{"formula": "a-InGaZnO (In:Ga:Zn = 2:3:1)", "case": "O atom (bonded to 2 In and 1 Ga; 2.97 Å from the defect) at an O vacancy holding two H (charge 0; as two H on metals; the missing O was bonded to 2 In and 2 Ga; nearest metals Ga at 2.2 Å, In at 2.3 Å, In at 2.4 Å, Ga at 2.5 Å and In at 3.4 Å)", "xc": "LAK on r2SCAN geometries", "remark": "such values missed their lab check; a learned potential made the glass", "C_Q(¹⁷O) [MHz]": 4.23}
{"formula": "a-InGaZnO (In:Ga:Zn = 1:2:1)", "case": "O atom (bonded to 2 Ga and 1 Zn; 3.58 Å from the defect) at interstitial H (charge +1; as a hydroxyl; nearest metals Zn at 2.3 Å, In at 2.4 Å, Ga at 2.6 Å, In at 2.6 Å and Ga at 2.8 Å)", "xc": "LAK on r2SCAN geometries", "remark": "such values missed their lab check; a learned potential made the glass", "C_Q(¹⁷O) [MHz]": 5.56}
{"formula": "amorphous GaZnO_x (Ga/Zn = 1/2)", "case": "O atom (bonded to 2 Ga and 1 Zn; to 3 Ga without the defect; 1.51 Å from the defect) at an O vacancy (charge +2; the missing O was bonded to 1 Ga and 2 Zn; nearest metals Zn at 1.8 Å, Ga at 1.9 Å, Zn at 2.2 Å, Ga at 3.1 Å and Zn at 3.4 Å)", "xc": "LAK on r2SCAN geometries", "remark": "such values missed their lab check; a learned potential made the glass; includes a lasting rearrangement of the glass", "C_Q(¹⁷O) [MHz]": 5.52}
{"formula": "amorphous InGaO_x (In/Ga = 2/1)", "case": "O atom (bonded to 3 In and 1 Ga at 2.04 to 2.25 Å), undefected host, quenched structure no. 3", "xc": "HSE06 on r2SCAN geometries", "remark": "such values missed their lab check; a learned potential made the glass; the sign means little, as η is near 1", "C_Q(¹⁷O) [MHz]": 2.26}
{"formula": "amorphous Ga-Zn oxide (Ga:Zn = 2:1)", "case": "O atom (bonded to 3 Ga and 1 Zn; to 2 Ga and 1 Zn without the defect; 2.86 Å from the defect) at interstitial H (charge -1; as a hydroxyl; nearest metals Ga at 2.4 Å, Zn at 2.5 Å, Ga at 2.7 Å, Zn at 2.8 Å and Ga at 2.9 Å)", "xc": "HSE06 on r2SCAN geometries", "remark": "such values missed their lab check; a learned potential made the glass; metals trap two of the electrons; includes a lasting rearrangement of the glass", "C_Q(¹⁷O) [MHz]": -4.15}
{"formula": "amorphous InGaO_x (In/Ga = 1/1)", "case": "O atom (bonded to 2 In and 1 Ga; 3.04 Å from the defect) at an O vacancy (charge 0; the missing O was bonded to 3 In and 1 Ga; nearest metals In at 1.7 Å, In at 2.0 Å, In at 2.4 Å, Ga at 2.4 Å and Ga at 3.4 Å)", "xc": "LAK on r2SCAN geometries", "remark": "such values missed their lab check; a learned potential made the glass", "C_Q(¹⁷O) [MHz]": 4.36}
{"formula": "amorphous InGaO_x (In/Ga = 1/5)", "case": "O atom (bonded to 3 Ga; 3.35 Å from the defect) at interstitial H (charge +1; as a hydroxyl; nearest metals Ga at 2.3 Å, Ga at 2.5 Å, In at 2.8 Å, Ga at 2.8 Å and In at 3.3 Å)", "xc": "DFT-r2SCAN", "remark": "such values missed their lab check; a learned potential made the glass; includes a lasting rearrangement of the glass", "C_Q(¹⁷O) [MHz]": 3.40, "electric field gradient asymmetry parameter": 0.46}
{"formula": "amorphous In-Zn oxide (In:Zn = 1:5)", "case": "O atom (bonded to 4 Zn at 1.97 to 1.99 Å), defect-free, quenched sample 3", "xc": "HSE06 on r2SCAN geometries", "remark": "such values missed their lab check; a learned potential made the glass", "C_Q(¹⁷O) [MHz]": 1.14}
{"formula": "a-InGaZnO (In:Ga:Zn = 1:1:2)", "case": "O atom (bonded to 1 In, 1 Ga and 1 Zn at 1.96 to 2.06 Å), undefected host, quenched structure no. 8", "xc": "DFT-r2SCAN", "remark": "such values missed their lab check; a learned potential made the glass", "C_Q(¹⁷O) [MHz]": -3.67, "electric field gradient asymmetry parameter": 0.79}
{"formula": "a-InGaZnO (In:Ga:Zn = 3:1:1)", "case": "O atom (bonded to 3 In and 1 Zn at 1.89 to 2.32 Å), undefected host, quenched structure no. 6", "xc": "DFT-r2SCAN", "remark": "such values missed their lab check; a learned potential made the glass", "C_Q(¹⁷O) [MHz]": 1.79, "electric field gradient asymmetry parameter": 0.78}
{"formula": "Ga₂O₃ in the amorphous state", "case": "O atom (bonded to 3 Ga; 2.68 Å from the defect) at interstitial H (charge -1; as a hydroxyl; nearest metals Ga at 2.4 Å, Ga at 2.4 Å, Ga at 2.6 Å, Ga at 2.6 Å and Ga at 2.6 Å)", "xc": "DFT-r2SCAN", "remark": "such values missed their lab check; a learned potential made the glass; metals trap two of the electrons; includes a lasting rearrangement of the glass", "C_Q(¹⁷O) [MHz]": 5.07, "electric field gradient asymmetry parameter": 0.70}
{"formula": "a-InGaZnO (In:Ga:Zn = 3:2:1)", "case": "O atom (bonded to 3 Ga at 1.88 to 2.05 Å), undefected host, quenched structure no. 3", "xc": "DFT-r2SCAN", "remark": "such values missed their lab check; a learned potential made the glass", "C_Q(¹⁷O) [MHz]": 4.84, "electric field gradient asymmetry parameter": 0.57}
{"formula": "amorphous InZnO_x (In/Zn = 2/1)", "case": "O atom (bonded to 2 In and 2 Zn at 1.91 to 2.24 Å), undefected host, quenched structure no. 7", "xc": "HSE06 on r2SCAN geometries", "remark": "such values missed their lab check; a learned potential made the glass", "C_Q(¹⁷O) [MHz]": 2.50}
{"formula": "a-InGaZnO (In:Ga:Zn = 10:1:1)", "case": "O atom (bonded to 3 In; to 4 In without the defect; 2.97 Å from the defect) at interstitial H (charge +1; as a hydroxyl; nearest metals In at 2.6 Å, In at 2.6 Å, Zn at 2.7 Å, In at 2.8 Å and In at 3.3 Å)", "xc": "HSE06 on r2SCAN geometries", "remark": "such values missed their lab check; a learned potential made the glass", "C_Q(¹⁷O) [MHz]": 5.19}
{"formula": "a-InGaZnO (In:Ga:Zn = 2:1:2)", "case": "O atom (bonded to 3 In and 1 Zn; 3.87 Å from the defect) at interstitial H (charge -1; as a hydroxyl; nearest metals Zn at 2.6 Å, In at 2.6 Å, In at 2.9 Å, In at 2.9 Å and In at 3.0 Å)", "xc": "HSE06 on r2SCAN geometries", "remark": "such values missed their lab check; a learned potential made the glass; it may ionize in a larger cell; metals trap two of the electrons, and in HSE06 such forms are almost never as stable as charge +1", "C_Q(¹⁷O) [MHz]": 4.00}
{"formula": "amorphous In-Ga oxide (In:Ga = 1:2)", "case": "O atom (bonded to 3 In and 1 Ga at 1.89 to 2.36 Å), defect-free, quenched sample 4", "xc": "HSE06 on r2SCAN geometries", "remark": "such values missed their lab check; a learned potential made the glass; the sign means little, as η is near 1", "C_Q(¹⁷O) [MHz]": -3.09}
{"formula": "a-InGaZnO (In:Ga:Zn = 2:1:3)", "case": "O atom (bonded to 4 In; 2.80 Å from the defect) at an O vacancy holding two H (charge +2; as one H on metal and a hydroxyl; the missing O was bonded to 2 In and 2 Zn; nearest metals In at 2.1 Å, In at 2.2 Å, Zn at 2.6 Å, Zn at 3.1 Å and Zn at 3.2 Å)", "xc": "LAK on r2SCAN geometries", "remark": "such values missed their lab check; a learned potential made the glass", "C_Q(¹⁷O) [MHz]": 2.19}
{"formula": "a-InGaZnO (In:Ga:Zn = 1:3:2)", "case": "O atom (bonded to 1 In, 2 Ga and 1 Zn; 2.69 Å from the defect) at an O vacancy (charge +2; the missing O was bonded to 1 In, 1 Ga and 2 Zn; nearest metals Ga at 2.0 Å, Zn at 2.1 Å, Zn at 2.5 Å, In at 2.7 Å and Ga at 3.5 Å)", "xc": "HSE06 on r2SCAN geometries", "remark": "such values missed their lab check; a learned potential made the glass; includes a lasting rearrangement of the glass", "C_Q(¹⁷O) [MHz]": 2.42}
{"formula": "a-InGaZnO (In:Ga:Zn = 1:3:6)", "case": "O atom (bonded to 1 In, 2 Ga and 1 Zn; 2.86 Å from the defect) at an O vacancy holding one H (charge +1; as H on metal; the missing O was bonded to 2 Ga and 1 Zn; nearest metals Ga at 1.8 Å, Ga at 1.8 Å, Zn at 2.6 Å, Zn at 3.2 Å and Ga at 3.4 Å)", "xc": "LAK on r2SCAN geometries", "remark": "such values missed their lab check; a learned potential made the glass; the sign means little, as η is near 1", "C_Q(¹⁷O) [MHz]": -4.05}
{"formula": "amorphous GaZnO_x (Ga/Zn = 1/5)", "case": "O atom (bonded to 1 Ga and 3 Zn; 3.66 Å from the defect) at interstitial H (charge -1; as a hydroxyl; nearest metals Zn at 2.5 Å, Zn at 2.5 Å, Zn at 2.8 Å, Zn at 2.9 Å and Ga at 3.0 Å)", "xc": "HSE06 on r2SCAN geometries", "remark": "such values missed their lab check; a learned potential made the glass; metals trap two of the electrons, and in HSE06 such forms are almost never as stable as charge +1; includes a lasting rearrangement of the glass", "C_Q(¹⁷O) [MHz]": 2.17}
{"formula": "a-InGaZnO (In:Ga:Zn = 1:1:4)", "case": "O atom (bonded to 4 Zn; 3.11 Å from the defect) at interstitial H (charge -1; as a hydroxyl; nearest metals Zn at 2.3 Å, Zn at 2.5 Å, Zn at 2.5 Å, Zn at 2.6 Å and Zn at 2.9 Å)", "xc": "LAK on r2SCAN geometries", "remark": "such values missed their lab check; a learned potential made the glass; metals trap two of the electrons, and in HSE06 such forms are almost never as stable as charge +1; includes a lasting rearrangement of the glass", "C_Q(¹⁷O) [MHz]": -1.84}
{"formula": "amorphous InZnO_x (In/Zn = 5/1)", "case": "O atom (bonded to 3 In and 1 Zn; 3.93 Å from the defect) at interstitial H (charge -1; as a hydroxyl; nearest metals Zn at 2.5 Å, In at 2.6 Å, In at 2.6 Å, In at 2.7 Å and In at 3.1 Å)", "xc": "LAK on r2SCAN geometries", "remark": "such values missed their lab check; a learned potential made the glass; it may ionize in a larger cell; metals trap two of the electrons, and in HSE06 such forms are almost never as stable as charge +1; includes a lasting rearrangement of the glass", "C_Q(¹⁷O) [MHz]": -1.81}
{"formula": "low-density amorphous structure of InGaZnO₄ at 4.75 grams per cubic centimetre", "case": "O atom (bonded to 2 In and 1 Zn; 3.19 Å from the defect) at interstitial H (charge -1; as a hydroxyl; nearest metals Zn at 2.6 Å, Zn at 2.7 Å, In at 3.0 Å, Ga at 3.5 Å and In at 3.8 Å)", "xc": "HSE06 on r2SCAN geometries", "remark": "such values missed their lab check; a learned potential made the glass; the structure isn't a minimum in HSE06; metals trap two of the electrons, and in HSE06 such forms are almost never as stable as charge +1; includes a lasting rearrangement of the glass", "C_Q(¹⁷O) [MHz]": 4.88}
{"formula": "amorphous GaZnO_x (Ga/Zn = 5/1)", "case": "O atom (bonded to 2 Ga and 1 Zn; 2.42 Å from the defect) at an O vacancy with one H 2.4 Å away (charge -1; as H on metal; the missing O was bonded to 2 Ga and 1 Zn; the metals nearest to the vacant site are Ga at 1.5 Å, Zn at 1.7 Å, Ga at 2.1 Å, Ga at 2.6 Å and Ga at 2.9 Å)", "xc": "LAK on r2SCAN geometries", "remark": "such values missed their lab check; a learned potential made the glass; metals trap two of the electrons", "C_Q(¹⁷O) [MHz]": 5.09}
{"formula": "amorphous In-Ga-Zn oxide (In:Ga:Zn = 1:4:1)", "case": "O atom (bonded to 2 Ga and 1 Zn; 3.78 Å from the defect) at interstitial H (charge -1; as H on metal; nearest metals In at 1.9 Å, In at 2.1 Å, Ga at 2.8 Å, In at 3.0 Å and Ga at 3.0 Å)", "xc": "LAK on r2SCAN geometries", "remark": "such values missed their lab check; a learned potential made the glass; usually not the lowest form at this charge", "C_Q(¹⁷O) [MHz]": 3.72}
{"formula": "amorphous In2O3", "case": "O atom (bonded to 4 In; 3.77 Å from the defect) at interstitial H (charge +1; as a hydroxyl; nearest metals In at 2.4 Å, In at 2.6 Å, In at 2.7 Å, In at 2.9 Å and In at 3.0 Å)", "xc": "HSE06 on r2SCAN geometries", "remark": "such values missed their lab check; a learned potential made the glass", "C_Q(¹⁷O) [MHz]": 1.80}
{"formula": "amorphous GaZnO_x (Ga/Zn = 1/1)", "case": "O atom (bonded to 2 Ga and 2 Zn; 4.00 Å from the defect) at interstitial H (charge +1; as a hydroxyl; nearest metals Zn at 2.4 Å, Zn at 2.5 Å, Zn at 2.5 Å, Ga at 3.0 Å and Zn at 3.0 Å)", "xc": "HSE06 on r2SCAN geometries", "remark": "such values missed their lab check; a learned potential made the glass", "C_Q(¹⁷O) [MHz]": 1.44}
{"formula": "amorphous InZnO_x (In/Zn = 1/2)", "case": "O atom (bonded to 1 In and 3 Zn at 1.95 to 2.51 Å), undefected host, quenched structure no. 6", "xc": "DFT-r2SCAN", "remark": "such values missed their lab check; a learned potential made the glass", "C_Q(¹⁷O) [MHz]": 4.71, "electric field gradient asymmetry parameter": 0.20}
{"formula": "amorphous In-Zn oxide (In:Zn = 1:1)", "case": "O atom (bonded to 2 In and 2 Zn; 3.20 Å from the defect) at an O vacancy with one H 4.1 Å away (charge -1; as H on metal; the missing O was bonded to 2 In and 2 Zn; the metals nearest to the vacant site are Zn at 1.6 Å, In at 1.8 Å, In at 2.5 Å, In at 3.1 Å and Zn at 3.3 Å)", "xc": "HSE06 on r2SCAN geometries", "remark": "such values missed their lab check; a learned potential made the glass; metals trap two of the electrons, and in HSE06 such forms are almost never as stable as charge +1", "C_Q(¹⁷O) [MHz]": 1.70}
{"formula": "amorphous In-Ga-Zn oxide (In:Ga:Zn = 2:1:1)", "case": "O atom (bonded to 1 In, 1 Ga and 1 Zn; 3.64 Å from the defect) at an O vacancy holding one H (charge +1; as H on metal; the missing O was bonded to 3 In and 1 Zn; nearest metals In at 2.0 Å, Zn at 2.0 Å, In at 2.3 Å, In at 2.4 Å and Ga at 3.2 Å)", "xc": "DFT-r2SCAN", "remark": "such values missed their lab check; a learned potential made the glass", "C_Q(¹⁷O) [MHz]": 4.99, "electric field gradient asymmetry parameter": 0.74}